Compound, System, Functional, Mean bond length from Hg to ammonia [Å], Mean bond length from Hg to water [Å], Number of hydrogen bonds donated to the outer waters, Number of hydrogen bonds accepted from the outer waters
[Hg(NH3)3(H2O)2]²⁺(aq), "triangular bipyramid, multiplicity 1", B3LYP-D4/C-PCM with 12 explicit outer waters, 2.247, 2.723, 8, 2